DFT results

According to r2SCAN+D3(BJ), YSiTe$_3$ in P$\bar{3}$1m has an average electron effective mass of 0.44 m₀.